Computed values

According to r2SCAN meta-GGA, an In atom (neighbours O at 2.05, 2.13, 2.15, 2.15 and 2.20 Å; nearest metal Zn at 2.93 Å; 3.23 Å from the defect) at an O vacancy holding two H (charge +1; as two H on metals; the missing O was bonded to 1 In and 3 Zn; nearest metals Zn at 1.7 Å, In at 1.9 Å, Zn at 2.2 Å, Zn at 2.7 Å and In at 3.2 Å) in a-In-Zn-O (cation ratio In:Zn = 1:2) (remark: a learned potential made the glass; this method's Ga and In couplings were 30 to 70% too small in two measured radicals; the isotropic part lacks core polarization; this form is never the stable one in HSE06) has an isotropic ¹¹⁵In hyperfine coupling of -24.5 MHz, a principal ¹¹⁵In hyperfine value (smallest in size) of -22.9 MHz, a principal ¹¹⁵In hyperfine value (middle in size) of -24.8 MHz and a principal ¹¹⁵In hyperfine value (largest in size) of -25.7 MHz.
According to LAK on r²SCAN geometries, an In atom (neighbours O at 2.07, 2.14, 2.17 and 2.17 Å; nearest metal In at 3.02 Å; 2.03 Å from the defect) with the most spin in its sphere at an O vacancy (charge +1; the missing O was bonded to 3 In; nearest metals In at 2.0 Å, In at 2.2 Å, In at 2.3 Å, Ga at 3.3 Å and Ga at 3.7 Å) in low-density a-InGaZnO4 (ρ = 4.75 g/cm³) (remark: not checked against measurements; a learned potential made the glass; the isotropic part lacks core polarization; this form is never the stable one in HSE06) has an isotropic ¹¹⁵In hyperfine coupling of 2599 MHz, a principal ¹¹⁵In hyperfine value (smallest in size) of 2540 MHz, a principal ¹¹⁵In hyperfine value (middle in size) of 2544 MHz and a principal ¹¹⁵In hyperfine value (largest in size) of 2712 MHz.
At the LAK on r²SCAN geometries level, an In atom (neighbours O at 2.10, 2.18, 2.21 and 2.21 Å; nearest metal In at 3.06 Å; 1.88 Å from the defect) with the most spin in its sphere at an O vacancy holding one H (charge 0; as H on metal; the missing O was bonded to 3 In; nearest metals In at 1.9 Å, In at 2.1 Å, In at 2.5 Å, Zn at 2.6 Å and In at 3.6 Å) in amorphous In-Ga-Zn oxide (In:Ga:Zn = 3:1:1) (remark: not checked against measurements; a learned potential made the glass; the isotropic part lacks core polarization; this form is never the stable one in HSE06) shows an isotropic ¹¹⁵In hyperfine coupling of 2516 MHz, a principal ¹¹⁵In hyperfine value (smallest in size) of 2429 MHz, a principal ¹¹⁵In hyperfine value (middle in size) of 2430 MHz and a principal ¹¹⁵In hyperfine value (largest in size) of 2689 MHz.
According to r2SCAN meta-GGA, an In atom (neighbours O at 2.09, 2.11, 2.11, 2.14 and 2.22 Å; nearest metal Zn at 3.15 Å; 2.44 Å from the defect) at an O vacancy (charge +1; the missing O was bonded to 2 In, 1 Ga and 1 Zn; nearest metals In at 2.4 Å, In at 2.4 Å, Zn at 2.5 Å, Ga at 2.7 Å and Ga at 3.2 Å) in a-InGaZnO (In:Ga:Zn = 2:1:3) (remark: not checked against measurements; a learned potential made the glass; it may ionize in a larger cell; this method's Ga and In couplings were 30 to 70% too small in two measured radicals; the isotropic part lacks core polarization; this form is never the stable one in HSE06) has an isotropic ¹¹⁵In hyperfine coupling of 180 MHz, a principal ¹¹⁵In hyperfine value (smallest in size) of 176 MHz, a principal ¹¹⁵In hyperfine value (middle in size) of 176 MHz and a principal ¹¹⁵In hyperfine value (largest in size) of 188 MHz.
At the r2SCAN meta-GGA level, an In atom (neighbours O at 2.07, 2.10, 2.14 and 2.22 Å; nearest metal Zn at 3.23 Å; 2.11 Å from the defect) at an O vacancy (charge +1; the missing O was bonded to 2 In and 1 Ga; nearest metals Ga at 1.7 Å, In at 2.1 Å, In at 2.4 Å, Ga at 3.4 Å and Zn at 3.5 Å) in a-InGaZnO (In:Ga:Zn = 3:1:2) (remark: not checked against measurements; a learned potential made the glass; this method's Ga and In couplings were 30 to 70% too small in two measured radicals; the isotropic part lacks core polarization; this form is never the stable one in HSE06) shows an isotropic ¹¹⁵In hyperfine coupling of 867 MHz, a principal ¹¹⁵In hyperfine value (smallest in size) of 842 MHz, a principal ¹¹⁵In hyperfine value (middle in size) of 843 MHz and a principal ¹¹⁵In hyperfine value (largest in size) of 916 MHz.
At the LAK on r²SCAN geometries level, an In atom (neighbours O at 2.07, 2.10, 2.15, 2.16 and 2.17 Å; nearest metal Zn at 2.97 Å; 5.2 Å from the defect) at an O vacancy (charge +1; the missing O was bonded to 2 In and 2 Zn; nearest metals Zn at 2.0 Å, Zn at 2.0 Å, In at 2.5 Å, In at 2.7 Å and Zn at 2.8 Å) in a-InGaZnO (In:Ga:Zn = 5:1:3) (remark: not checked against measurements; a learned potential made the glass; it may ionize in a larger cell; the isotropic part lacks core polarization; this form is never the stable one in HSE06) shows an isotropic ¹¹⁵In hyperfine coupling of 85.0 MHz, a principal ¹¹⁵In hyperfine value (smallest in size) of 82.0 MHz, a principal ¹¹⁵In hyperfine value (middle in size) of 83.0 MHz and a principal ¹¹⁵In hyperfine value (largest in size) of 89.0 MHz.
At the LAK on r²SCAN geometries level, an In atom (neighbours O at 2.08, 2.10, 2.15, 2.16 and 2.18 Å; nearest metal In at 3.04 Å; 2.23 Å from the defect) at an O vacancy (charge +1; the missing O was bonded to 2 In, 1 Ga and 1 Zn; nearest metals Zn at 2.1 Å, In at 2.2 Å, In at 2.3 Å, Ga at 2.5 Å and In at 3.3 Å) in a-InGaZnO (In:Ga:Zn = 1:2:1) (remark: not checked against measurements; a learned potential made the glass; the isotropic part lacks core polarization; this form is never the stable one in HSE06) shows an isotropic ¹¹⁵In hyperfine coupling of 220 MHz, a principal ¹¹⁵In hyperfine value (smallest in size) of 208 MHz, a principal ¹¹⁵In hyperfine value (middle in size) of 211 MHz and a principal ¹¹⁵In hyperfine value (largest in size) of 242 MHz.
At the r2SCAN meta-GGA level, an In atom (neighbours O at 2.07, 2.07, 2.12, 2.13 and 2.20 Å; nearest metal Zn at 3.18 Å; 5.12 Å from the defect) at an O vacancy (charge +1; the missing O was bonded to 2 Ga and 1 Zn; nearest metals Ga at 1.1 Å, Ga at 2.1 Å, Zn at 2.4 Å, Zn at 3.1 Å and Zn at 3.6 Å) in a-InGaZnO (In:Ga:Zn = 1:3:6) (remark: not checked against measurements; a learned potential made the glass; this method's Ga and In couplings were 30 to 70% too small in two measured radicals; the isotropic part lacks core polarization; this form is never the stable one in HSE06) shows an isotropic ¹¹⁵In hyperfine coupling of 31.1 MHz, a principal ¹¹⁵In hyperfine value (smallest in size) of 29.0 MHz, a principal ¹¹⁵In hyperfine value (middle in size) of 29.8 MHz and a principal ¹¹⁵In hyperfine value (largest in size) of 34.5 MHz.
According to LAK on r²SCAN geometries, an In atom (neighbours O at 2.13, 2.15, 2.18, 2.18, 2.22 and 2.24 Å; nearest metal Zn at 2.97 Å; 2.58 Å from the defect) at interstitial H (charge 0; as H on metal; nearest metals Zn at 1.7 Å, Zn at 2.2 Å, Zn at 2.6 Å, In at 2.6 Å and Zn at 2.6 Å) in amorphous In-Zn oxide (In:Zn = 1:5) (remark: a learned potential made the glass; the isotropic part lacks core polarization; this form is never the stable one in HSE06) has an isotropic ¹¹⁵In hyperfine coupling of -61.4 MHz, a principal ¹¹⁵In hyperfine value (smallest in size) of -58.6 MHz, a principal ¹¹⁵In hyperfine value (middle in size) of -61.7 MHz and a principal ¹¹⁵In hyperfine value (largest in size) of -63.8 MHz.
At the HSE06 on r²SCAN geometries level, an In atom (neighbours O at 2.08, 2.09, 2.15 and 2.17 Å; nearest metal Zn at 3.35 Å; 2.25 Å from the defect) at an O vacancy (charge +1; the missing O was bonded to 2 In and 2 Zn; nearest metals Zn at 1.7 Å, In at 2.3 Å, In at 2.8 Å, Zn at 3.1 Å and Ga at 3.1 Å) in a-InGaZnO (In:Ga:Zn = 1:1:2) (remark: not checked against measurements; a learned potential made the glass; it may ionize in a larger cell; this method's Ga and In couplings were 30 to 70% too small in two measured radicals; the isotropic part lacks core polarization; this form is never the stable one in HSE06) shows an isotropic ¹¹⁵In hyperfine coupling of 107 MHz, a principal ¹¹⁵In hyperfine value (smallest in size) of 105 MHz, a principal ¹¹⁵In hyperfine value (middle in size) of 106 MHz and a principal ¹¹⁵In hyperfine value (largest in size) of 111 MHz.
At the r2SCAN meta-GGA level, an In atom (neighbours O at 2.10, 2.12 and 2.17 Å; nearest metal Zn at 2.98 Å; 1.53 Å from the defect) with the most spin in its sphere at an O vacancy (charge +1; the missing O was bonded to 2 In and 1 Ga; nearest metals In at 1.5 Å, Ga at 2.6 Å, In at 2.7 Å, Zn at 3.2 Å and In at 4.7 Å) in a-InGaZnO (In:Ga:Zn = 4:1:1) (remark: not checked against measurements; a learned potential made the glass; this method's Ga and In couplings were 30 to 70% too small in two measured radicals; the isotropic part lacks core polarization; this form is never the stable one in HSE06) shows an isotropic ¹¹⁵In hyperfine coupling of 6206 MHz, a principal ¹¹⁵In hyperfine value (smallest in size) of 6100 MHz, a principal ¹¹⁵In hyperfine value (middle in size) of 6102 MHz and a principal ¹¹⁵In hyperfine value (largest in size) of 6418 MHz.
According to HSE06 on r²SCAN geometries, an In atom (neighbours O at 2.11, 2.13, 2.24, 2.43, 2.63 and 2.63 Å; nearest metal Ga at 2.96 Å; 1.92 Å from the defect) with the most spin in its sphere at an O vacancy (charge +1; the missing O was bonded to 3 In and 1 Ga; nearest metals Ga at 1.7 Å, In at 1.9 Å, In at 2.4 Å, In at 3.2 Å and Ga at 3.4 Å) in a-In-Ga-O (cation ratio In:Ga = 3:1) (remark: not checked against measurements; a learned potential made the glass; it may ionize in a larger cell; this method's Ga and In couplings were 30 to 70% too small in two measured radicals; the isotropic part lacks core polarization; this form is never the stable one in HSE06) has an isotropic ¹¹⁵In hyperfine coupling of 3073 MHz, a principal ¹¹⁵In hyperfine value (smallest in size) of 3007 MHz, a principal ¹¹⁵In hyperfine value (middle in size) of 3009 MHz and a principal ¹¹⁵In hyperfine value (largest in size) of 3204 MHz.